Computed values

* melt-quenched amorphous InGaZnO4 (quench rate 270 K/ps), O atom (bonded to 2 In and 2 Zn; 3.76 Å from the defect) at an O vacancy holding two H (charge +2; as one H on metal and a hydroxyl; the missing O was bonded to 1 In, 1 Ga and 2 Zn; nearest metals Ga at 1.8 Å, In at 2.1 Å, Zn at 2.4 Å, Zn at 2.5 Å and In at 3.5 Å): HSE06 on r2SCAN geometries (remark: such values missed their lab check; a learned potential made the glass) C_Q (e²qQ/h) of ¹⁷O 3.50 MHz
* amorphous In-Ga-Zn oxide (In:Ga:Zn = 1:2:1), O atom (bonded to 2 In and 1 Ga at 1.80 to 2.26 Å), defect-free, quenched sample 4: HSE06 on r2SCAN geometries (remark: such values missed their lab check; a learned potential made the glass) C_Q (e²qQ/h) of ¹⁷O 4.84 MHz
* amorphous Ga-Zn mixed oxide with a molar Ga-to-Zn ratio of 5:1, O atom (bonded to 2 Ga and 1 Zn; 3.46 Å from the defect) at interstitial H (charge -1; as a hydroxyl; nearest metals Ga at 2.4 Å, Ga at 2.4 Å, Zn at 2.9 Å, Ga at 2.9 Å and Ga at 3.3 Å): LAK on r2SCAN geometries (remark: such values missed their lab check; a learned potential made the glass; metals trap two of the electrons, and in HSE06 such forms are almost never as stable as charge +1) C_Q (e²qQ/h) of ¹⁷O 5.48 MHz
* amorphous multicomponent oxide with In, Ga and Zn cations in a mole ratio of 1:1:4, O atom (bonded to 3 Zn at 1.91 to 1.94 Å), defect-free, quenched sample 2: DFT (r2SCAN) (remark: such values missed their lab check; a learned potential made the glass) C_Q (e²qQ/h) of ¹⁷O -3.88 MHz, quadrupolar asymmetry 0.68
* amorphous In-Zn oxide (In:Zn = 1:3), O atom (bonded to 3 Zn; to 5 Zn without the defect; 2.96 Å from the defect) at interstitial H (charge +1; as a hydroxyl; nearest metals Zn at 2.4 Å, Zn at 2.5 Å, Zn at 2.6 Å, In at 2.7 Å and Zn at 2.8 Å): DFT (r2SCAN) (remark: such values missed their lab check; a learned potential made the glass; includes a lasting rearrangement of the glass) C_Q (e²qQ/h) of ¹⁷O -4.58 MHz, quadrupolar asymmetry 0.46
* amorphous In-Ga mixed oxide with a molar In-to-Ga ratio of 3:1, O atom (bonded to 2 In and 2 Ga at 1.87 to 2.64 Å), defect-free, quenched sample 2: HSE06 on r2SCAN geometries (remark: such values missed their lab check; a learned potential made the glass) C_Q (e²qQ/h) of ¹⁷O 4.04 MHz
* amorphous In-Ga-Zn oxide (In:Ga:Zn = 2:2:1), O atom (bonded to 1 In, 1 Ga and 2 Zn; 2.82 Å from the defect) at interstitial H (charge +1; as a hydroxyl; nearest metals Zn at 2.3 Å, Zn at 2.5 Å, In at 2.7 Å, Ga at 2.9 Å and Ga at 3.0 Å): DFT (r2SCAN) (remark: such values missed their lab check; a learned potential made the glass; includes a lasting rearrangement of the glass) C_Q (e²qQ/h) of ¹⁷O 2.60 MHz, quadrupolar asymmetry 0.71
* amorphous In-Ga-Zn oxide (In:Ga:Zn = 10:1:1), O atom (bonded to 4 In at 2.10 to 2.36 Å), defect-free, quenched sample 3: DFT (r2SCAN) (remark: such values missed their lab check; a learned potential made the glass) C_Q (e²qQ/h) of ¹⁷O -2.24 MHz, quadrupolar asymmetry 0.69
* amorphous In-Ga-Zn oxide (In:Ga:Zn = 4:1:1), O atom (bonded to 3 In and 1 Zn; 3.89 Å from the defect) at interstitial H (charge -1; as a hydroxyl; nearest metals In at 2.4 Å, In at 2.5 Å, In at 2.8 Å, In at 2.9 Å and In at 2.9 Å): LAK on r2SCAN geometries (remark: such values missed their lab check; a learned potential made the glass; it may ionize in a larger cell; metals trap two of the electrons, and in HSE06 such forms are almost never as stable as charge +1; includes a lasting rearrangement of the glass) C_Q (e²qQ/h) of ¹⁷O -2.51 MHz
* amorphous In-Zn mixed oxide with a molar In-to-Zn ratio of 2:1, O atom (bonded to 2 In and 1 Zn; 3.71 Å from the defect) at an O vacancy (charge +2; the missing O was bonded to 3 In; nearest metals In at 2.1 Å, In at 2.6 Å, In at 3.4 Å, In at 3.5 Å and In at 3.5 Å): HSE06 on r2SCAN geometries (remark: such values missed their lab check; a learned potential made the glass) C_Q (e²qQ/h) of ¹⁷O 5.13 MHz
* amorphous Ga2O3, O atom (bonded to 3 Ga at 1.83 to 1.91 Å), defect-free, quenched sample 4: DFT (r2SCAN) (remark: such values missed their lab check; a learned potential made the glass) C_Q (e²qQ/h) of ¹⁷O 5.24 MHz, quadrupolar asymmetry 0.46
* amorphous Ga-Zn oxide (Ga:Zn = 1:5), O atom (bonded to 1 Ga and 2 Zn; 2.70 Å from the defect) at interstitial H (charge +1; as a hydroxyl; nearest metals Ga at 2.3 Å, Zn at 2.6 Å, Ga at 2.7 Å, Zn at 2.9 Å and Zn at 3.1 Å): LAK on r2SCAN geometries (remark: such values missed their lab check; a learned potential made the glass; the sign means little, as η is near 1) C_Q (e²qQ/h) of ¹⁷O -4.19 MHz
* amorphous In-Ga mixed oxide with a molar In-to-Ga ratio of 1:1, O atom (bonded to 1 In and 3 Ga at 1.87 to 2.30 Å), defect-free, quenched sample 2: LAK on r2SCAN geometries (remark: such values missed their lab check; a learned potential made the glass) C_Q (e²qQ/h) of ¹⁷O 3.34 MHz
* amorphous multicomponent oxide with In, Ga and Zn cations in a mole ratio of 2:1:2, O atom (bonded to 1 In, 1 Ga and 1 Zn; 3.03 Å from the defect) at interstitial H (charge -1; as H on metal; nearest metals Zn at 1.6 Å, Zn at 1.7 Å, Ga at 2.8 Å, Zn at 3.3 Å and Ga at 3.3 Å): HSE06 on r2SCAN geometries (remark: such values missed their lab check; a learned potential made the glass; usually not the lowest form at this charge) C_Q (e²qQ/h) of ¹⁷O 5.09 MHz
* amorphous multicomponent oxide with In, Ga and Zn cations in a mole ratio of 1:3:6, O atom (bonded to 2 Ga and 2 Zn; 2.60 Å from the defect) at an O vacancy holding two H (charge +2; as one H on metal and a hydroxyl; the missing O was bonded to 1 Ga and 3 Zn; nearest metals Ga at 1.7 Å, Zn at 2.0 Å, Zn at 2.1 Å, Zn at 2.4 Å and Ga at 3.3 Å): LAK on r2SCAN geometries (remark: such values missed their lab check; a learned potential made the glass; includes a lasting rearrangement of the glass; the sign means little, as η is near 1) C_Q (e²qQ/h) of ¹⁷O -2.71 MHz
* amorphous In-Zn oxide (In:Zn = 5:1), O atom (bonded to 3 In and 1 Zn; 3.90 Å from the defect) at interstitial H (charge -1; as a hydroxyl; nearest metals In at 2.4 Å, In at 2.7 Å, In at 2.7 Å, In at 2.7 Å and In at 2.8 Å): DFT (r2SCAN) (remark: such values missed their lab check; a learned potential made the glass; it may ionize in a larger cell; metals trap two of the electrons, and in HSE06 such forms are almost never as stable as charge +1) C_Q (e²qQ/h) of ¹⁷O 2.66 MHz, quadrupolar asymmetry 0.58
* amorphous multicomponent oxide with In, Ga and Zn cations in a mole ratio of 5:1:6, O atom (bonded to 2 In and 1 Zn at 1.93 to 2.12 Å), defect-free, quenched sample 4: r2SCAN with semicore states (remark: such values missed their lab check; a learned potential made the glass) C_Q (e²qQ/h) of ¹⁷O 4.94 MHz
* amorphous Ga-Zn oxide (Ga:Zn = 1:1), O atom (bonded to 3 Ga; 2.78 Å from the defect) at interstitial H (charge -1; as a hydroxyl; nearest metals Ga at 2.4 Å, Ga at 2.5 Å, Zn at 2.5 Å, Ga at 2.7 Å and Ga at 2.9 Å): LAK on r2SCAN geometries (remark: such values missed their lab check; a learned potential made the glass; metals trap two of the electrons, and in HSE06 such forms are almost never as stable as charge +1; includes a lasting rearrangement of the glass) C_Q (e²qQ/h) of ¹⁷O 4.91 MHz
* amorphous multicomponent oxide with In, Ga and Zn cations in a mole ratio of 1:3:2, O atom (bonded to 3 Ga and 1 Zn at 1.89 to 2.08 Å), defect-free, quenched sample 3: DFT (r2SCAN) (remark: such values missed their lab check; a learned potential made the glass) C_Q (e²qQ/h) of ¹⁷O 1.66 MHz, quadrupolar asymmetry 0.55
* amorphous In-Ga mixed oxide with a molar In-to-Ga ratio of 1:5, O atom (bonded to 2 In and 1 Ga; 3.86 Å from the defect) at an O vacancy holding two H (charge +2; as one H on metal and a hydroxyl; the missing O was bonded to 1 In and 3 Ga; nearest metals Ga at 1.9 Å, Ga at 2.2 Å, Ga at 2.3 Å, In at 2.5 Å and Ga at 3.6 Å): DFT (r2SCAN) (remark: such values missed their lab check; a learned potential made the glass) C_Q (e²qQ/h) of ¹⁷O 5.63 MHz, quadrupolar asymmetry 0.45
* amorphous multicomponent oxide with In, Ga and Zn cations in a mole ratio of 2:1:1, O atom (bonded to 1 In and 2 Ga; 3.57 Å from the defect) at an O vacancy holding two H (charge 0; as two H on metals; the missing O was bonded to 1 In, 1 Ga and 2 Zn; nearest metals In at 1.9 Å, Ga at 2.0 Å, Zn at 2.1 Å, Zn at 2.2 Å and Zn at 3.6 Å): DFT (r2SCAN) (remark: such values missed their lab check; a learned potential made the glass; the sign means little, as η is near 1) C_Q (e²qQ/h) of ¹⁷O 4.41 MHz, quadrupolar asymmetry 0.99
* amorphous multicomponent oxide with In, Ga and Zn cations in a mole ratio of 3:1:2, O atom (bonded to 2 In and 1 Ga; 2.90 Å from the defect) at an O vacancy holding two H (charge 0; as two H on metals; the missing O was bonded to 4 In; nearest metals In at 1.9 Å, In at 2.2 Å, In at 2.4 Å, In at 2.4 Å and Ga at 3.4 Å): HSE06 on r2SCAN geometries (remark: such values missed their lab check; a learned potential made the glass) C_Q (e²qQ/h) of ¹⁷O 5.39 MHz
* In2O3 with an amorphous structure, O atom (bonded to 4 In; 3.23 Å from the defect) at an O vacancy holding two H (charge 0; as two H on metals; the missing O was bonded to 4 In; nearest metals In at 2.0 Å, In at 2.1 Å, In at 2.9 Å, In at 3.2 Å and In at 3.6 Å): LAK on r2SCAN geometries (remark: such values missed their lab check; a learned potential made the glass; the structure isn't a minimum in HSE06) C_Q (e²qQ/h) of ¹⁷O 2.25 MHz
* amorphous Ga-Zn oxide (Ga:Zn = 2:1), O atom (bonded to 3 Ga at 1.86 to 1.91 Å) (the higher in coupling of 2 such), defect-free, quenched sample 2: HSE06 on r2SCAN geometries (remark: such values missed their lab check; a learned potential made the glass) C_Q (e²qQ/h) of ¹⁷O 5.91 MHz
* amorphous In-Zn mixed oxide with a molar In-to-Zn ratio of 1:1, O atom (bonded to 3 In; 3.77 Å from the defect) at an O vacancy (charge 0; the missing O was bonded to 2 In and 1 Zn; nearest metals Zn at 1.7 Å, In at 1.7 Å, In at 2.1 Å, In at 3.2 Å and In at 3.4 Å): HSE06 on r2SCAN geometries (remark: such values missed their lab check; a learned potential made the glass) C_Q (e²qQ/h) of ¹⁷O 5.67 MHz